DFT results

DFT-PBEsol gives InGa4N2As3 (R3m, rhombohedral) a c33 of 181.0 GPa, a c44 of 36.44 GPa, a VRH Poisson's ratio of 0.303, a theoretical Vickers hardness (H_v, empirical model) of 5.913 GPa, an isotropic aggregate V_P of 4.920 km/s and a polycrystalline transverse sound velocity of 2.616 km/s.

DFT-PBEsol predicts that YNiC2 (Amm2, orthorhombic) has a formation energy per atom of -0.41 eV atom⁻¹.

hybrid DFT (HSE06) predicts that antiperovskite Sc3InN (-3% [111] uniaxial strain) has a lowest optical phonon frequency at Γ (imaginary shown as negative) of 154.7 cm⁻¹.

DFT (LDA) predicts that PNbO4 (I41/a) has a near-Fermi-level density of states (DOS, window half-width ≈ 0.4 eV) of 0.515 states/eV per atom.